DFT results

Crystal & Space group & Case & Functional & Remark & Result \\
\hline
4H-SiC & P6_3mc, no. 186 & S atom occupying a C lattice site neighboring the C vacancy, energetically preferred configuration in each charge state & r2SCAN & not checked against measurements & relaxation volume (charge +2, Fermi level at the valence band top) 8.3 Å³; relaxation volume (charge +2, Fermi level at the conduction band bottom) 9.1 Å³; slope of the formation energy with tensile biaxial strain in the (001) plane (charge +2, Fermi level at the valence band top) -169 meV/%; slope of the formation energy with tensile strain under uniaxial stress along [100] (charge +2, Fermi level at the valence band top, minimum over orientations) -82 meV/%; slope of the formation energy with tensile strain under uniaxial stress along [100] (charge +2, Fermi level at the valence band top, maximum over orientations) -40 meV/% \\
hexagonal La2O3 & P-3m1 & Sr on La's site next to a vacancy of O, in its lowest form at each charge & HSE06 & not checked against measurements & relaxation volume (charge -1, Fermi level at the valence band top) 10.0 Å³; relaxation volume (charge -1, Fermi level at the conduction band bottom) 9.2 Å³; slope of the formation energy with tensile biaxial strain in the (001) plane (charge -1, Fermi level at the valence band top) -101 meV/%; slope of the formation energy with tensile strain under uniaxial stress along [100] (charge -1, Fermi level at the valence band top, minimum over orientations) -28 meV/%; slope of the formation energy with tensile strain under uniaxial stress along [100] (charge -1, Fermi level at the valence band top, maximum over orientations) -12 meV/% \\
rutile GeO2 & - & Cr atom occupying a Ge lattice site, energetically preferred configuration in each charge state & HSE06 & not checked against measurements & relaxation volume (charge +1, Fermi level at the valence band top) -0.3 Å³; relaxation volume (charge +1, Fermi level at the conduction band bottom) 8.1 Å³ \\
zinc-blende InP & F-43m & Hf on In's site next to a vacancy of In, in the lowest form on its migration path & HSE06 & the same calculation in r2SCAN missed its lab check & relaxation volume (charge -2, Fermi level at the valence band top) -17.6 Å³; relaxation volume (charge -2, Fermi level at the conduction band bottom) -45.9 Å³ \\
monoclinic HfO2 & P21/c & Sc on Hf's site next to Sc on Hf's site, in its lowest form at each charge & DD-r2SCAN & not checked against measurements & relaxation volume (charge 0) 0.5 Å³; slope of the formation energy with tensile biaxial strain in the (001) plane (charge 0) -25 meV/%; slope of the formation energy with tensile strain under uniaxial stress along [100] (charge 0) -35 meV/% \\
alpha-quartz SiO2 & P3_221, no. 154 & Zr atom occupying a Si lattice site neighboring K in an interstitial position, energetically preferred configuration in each charge state & DD-r2SCAN & depends on the cell's size; not checked against measurements & relaxation volume (charge +1, Fermi level at the valence band top) 50.5 Å³; relaxation volume (charge +1, Fermi level at the conduction band bottom) 71.1 Å³; slope of the formation energy with tensile biaxial strain in the (001) plane (charge +1, Fermi level at the valence band top) -222 meV/%; slope of the formation energy with tensile strain under uniaxial stress along [100] (charge +1, Fermi level at the valence band top, minimum over orientations) -138 meV/%; slope of the formation energy with tensile strain under uniaxial stress along [100] (charge +1, Fermi level at the valence band top, maximum over orientations) -10 meV/% \\
cuprite (Cu2O) & - & Na atom occupying a Cu lattice site neighboring a Zn atom occupying a Cu lattice site, energetically preferred configuration in each charge state & HSE06 & not checked against measurements & relaxation volume (charge 0) 9.3 Å³ \\
cubic Y2O3 & Ia-3 & Zr on Y's site next to interstitial O, in its lowest form at each charge & DD-r2SCAN & not checked against measurements & relaxation volume (charge -1, Fermi level at the valence band top) 0.6 Å³; relaxation volume (charge -1, Fermi level at the conduction band bottom) -4.1 Å³; slope of the formation energy with tensile biaxial strain in the (001) plane (charge -1, Fermi level at the valence band top, minimum over orientations) -9 meV/%; slope of the formation energy with tensile biaxial strain in the (001) plane (charge -1, Fermi level at the valence band top, maximum over orientations) -2 meV/%; slope of the formation energy with tensile strain under uniaxial stress along [110] (charge -1, Fermi level at the valence band top, minimum over orientations) -26 meV/%; slope of the formation energy with tensile strain under uniaxial stress along [110] (charge -1, Fermi level at the valence band top, maximum over orientations) 23 meV/% \\
2H-AlN & - & Hf atom occupying an Al lattice site neighboring a Zr atom occupying an Al lattice site, energetically preferred configuration in each charge state & DD-r2SCAN & not checked against measurements & relaxation volume (charge 0) 17.8 Å³; slope of the formation energy with tensile biaxial strain in the (001) plane (charge 0) -546 meV/%; slope of the formation energy with tensile strain under uniaxial stress along [100] (charge 0) -195 meV/% \\
theta-Al2O3 & - & Ga atom occupying an Al lattice site neighboring a Si atom occupying an Al lattice site, energetically preferred configuration in each charge state & DD-r2SCAN & not checked against measurements & relaxation volume (charge +1, Fermi level at the valence band top) 0.5 Å³; relaxation volume (charge +1, Fermi level at the conduction band bottom) 7.7 Å³; slope of the formation energy with tensile biaxial strain in the (001) plane (charge +1, Fermi level at the valence band top) -25 meV/%; slope of the formation energy with tensile strain under uniaxial stress along [100] (charge +1, Fermi level at the valence band top) -16 meV/% \\
zinc blende ZnS & F-43m, no. 216 & Na atom occupying a Zn lattice site neighboring a Na atom occupying a Zn lattice site, energetically preferred configuration in each charge state & HSE06 & the pair may not be bound; not checked against measurements & relaxation volume (charge -2, Fermi level at the valence band top) 24.8 Å³; relaxation volume (charge -2, Fermi level at the conduction band bottom) 4.5 Å³; slope of the formation energy with tensile biaxial strain in the (001) plane (charge -2, Fermi level at the valence band top, minimum over orientations) -104 meV/%; slope of the formation energy with tensile biaxial strain in the (001) plane (charge -2, Fermi level at the valence band top, maximum over orientations) -78 meV/%; slope of the formation energy with tensile strain under uniaxial stress along [110] (charge -2, Fermi level at the valence band top, minimum over orientations) -53 meV/%; slope of the formation energy with tensile strain under uniaxial stress along [110] (charge -2, Fermi level at the valence band top, maximum over orientations) -29 meV/% \\
hexagonal GaN & - & Ca atom occupying a Ga lattice site neighboring a Zn atom occupying a Ga lattice site, energetically preferred configuration in each charge state & DD-r2SCAN & the pair may not be bound; not checked against measurements & relaxation volume (charge -2, Fermi level at the valence band top) 13.6 Å³; relaxation volume (charge -2, Fermi level at the conduction band bottom) 1.5 Å³; slope of the formation energy with tensile biaxial strain in the (001) plane (charge -2, Fermi level at the valence band top) -260 meV/%; slope of the formation energy with tensile strain under uniaxial stress along [100] (charge -2, Fermi level at the valence band top, minimum over orientations) -89 meV/%; slope of the formation energy with tensile strain under uniaxial stress along [100] (charge -2, Fermi level at the valence band top, maximum over orientations) -83 meV/% \\
wurtzite BeO & P63mc & F on O's site next to F on O's site, in its lowest form at each charge & DD-r2SCAN & not checked against measurements & relaxation volume (charge 0) 8.4 Å³; slope of the formation energy with tensile biaxial strain in the (001) plane (charge 0) -319 meV/%; slope of the formation energy with tensile strain under uniaxial stress along [100] (charge 0, minimum over orientations) -158 meV/%; slope of the formation energy with tensile strain under uniaxial stress along [100] (charge 0, maximum over orientations) -95 meV/% \\
beta-Ga2O3 & C2/m, no. 12 & Cl atom occupying an O lattice site neighboring a Fe atom occupying a Ga lattice site, energetically preferred configuration in each charge state & r2SCAN & not checked against measurements & relaxation volume (charge +1, Fermi level at the valence band top) 11.3 Å³; relaxation volume (charge +1, Fermi level at the conduction band bottom) 18.6 Å³ \\
CuAu-I ordered InGaAs2 & P-4m2 & Te on As's site, an ordered alloy, in its lowest form at each charge & r2SCAN & not checked against measurements & relaxation volume (charge +1, Fermi level at the valence band top) 15.4 Å³; relaxation volume (charge +1, Fermi level at the conduction band bottom) 30.8 Å³; slope of the formation energy with tensile biaxial strain in the (001) plane (charge +1, Fermi level at the valence band top) -98 meV/%; slope of the formation energy with tensile strain under uniaxial stress along [100] of the tetragonal cell (charge +1, Fermi level at the valence band top, minimum over orientations) -57 meV/%; slope of the formation energy with tensile strain under uniaxial stress along [100] of the tetragonal cell (charge +1, Fermi level at the valence band top, maximum over orientations) -40 meV/% \\
wurtzite ZnO & P63mc & Cu on Zn's site next to Ga on Zn's site, in its lowest form at each charge & HSEsol & not checked against measurements & relaxation volume (charge 0) 0.8 Å³; slope of the formation energy with tensile biaxial strain in the (001) plane (charge 0) 2 meV/%; slope of the formation energy with tensile strain under uniaxial stress along [100] (charge 0, minimum over orientations) -4 meV/%; slope of the formation energy with tensile strain under uniaxial stress along [100] (charge 0, maximum over orientations) 4 meV/% \\
ZB GaAs & - & Pt atom occupying a Ga lattice site, energetically preferred configuration in each charge state & DD-r2SCAN & the spin is unsure & relaxation volume (charge +1, Fermi level at the valence band top) -0.4 Å³; relaxation volume (charge +1, Fermi level at the conduction band bottom) 17.7 Å³; slope of the formation energy with tensile biaxial strain in the (001) plane (charge +1, Fermi level at the valence band top, minimum over orientations) -59 meV/%; slope of the formation energy with tensile biaxial strain in the (001) plane (charge +1, Fermi level at the valence band top, maximum over orientations) 125 meV/%; slope of the formation energy with tensile strain under uniaxial stress along [110] (charge +1, Fermi level at the valence band top, minimum over orientations) -29 meV/%; slope of the formation energy with tensile strain under uniaxial stress along [110] (charge +1, Fermi level at the valence band top, maximum over orientations) 61 meV/% \\
bixbyite In2O3 & - & Mo atom occupying an In lattice site neighboring a Zn atom occupying an In lattice site, energetically preferred configuration in each charge state & DD-r2SCAN & not checked against measurements & relaxation volume (charge +1, Fermi level at the valence band top) -6.0 Å³; relaxation volume (charge +1, Fermi level at the conduction band bottom) -0.3 Å³ \\
monoclinic ZrO2 & - & Mg atom occupying a Zr lattice site neighboring a Ti atom occupying a Zr lattice site, energetically preferred configuration in each charge state & r2SCAN & not checked against measurements & relaxation volume (charge 0) -4.9 Å³; slope of the formation energy with tensile biaxial strain in the (001) plane (charge 0) 122 meV/%; slope of the formation energy with tensile strain under uniaxial stress along [100] (charge 0) -14 meV/% \\
rutile SnO2 & - & He in an interstitial position, at the energy minimum of the migration path & PBEsol & not checked against measurements & relaxation volume (charge 0) 2.4 Å³ \\
C & Fd-3m & Al on C's site next to Be on C's site, in its lowest form at each charge & DD-r2SCAN & - & relaxation volume (charge +1, Fermi level at the valence band top) 9.3 Å³; relaxation volume (charge +1, Fermi level at the conduction band bottom) 10.2 Å³; slope of the formation energy with tensile biaxial strain in the (001) plane (charge +1, Fermi level at the valence band top) -487 meV/%; slope of the formation energy with tensile strain under uniaxial stress along [110] (charge +1, Fermi level at the valence band top, minimum over orientations) -320 meV/%; slope of the formation energy with tensile strain under uniaxial stress along [110] (charge +1, Fermi level at the valence band top, maximum over orientations) -161 meV/% \\
ZrN & Fm-3m, no. 225 & interstitial He diffusion, at the highest-energy saddle point for 3D diffusion, He coordinated by 2 Zr and 2 N & r2SCAN & rough, from a coarse k-mesh & relaxation volume 7.8 Å³ \\
zinc-blende ZnSe & F-43m & Cl on Se's site next to interstitial H, in its lowest form at each charge & HSE06 & not checked against measurements & relaxation volume (charge 0) 5.3 Å³; slope of the formation energy with tensile biaxial strain in the (001) plane (charge 0, minimum over orientations) -48 meV/%; slope of the formation energy with tensile biaxial strain in the (001) plane (charge 0, maximum over orientations) 45 meV/%; slope of the formation energy with tensile strain under uniaxial stress along [110] (charge 0, minimum over orientations) -24 meV/%; slope of the formation energy with tensile strain under uniaxial stress along [110] (charge 0, maximum over orientations) 51 meV/% \\
zircon-type HfSiO4 & - & C in an interstitial position, at the energy minimum of the migration path & HSE06 & a rival form or path lies close; not checked against measurements & relaxation volume (charge +4, Fermi level at the valence band top) 10.3 Å³; relaxation volume (charge +4, Fermi level at the conduction band bottom) 26.1 Å³ \\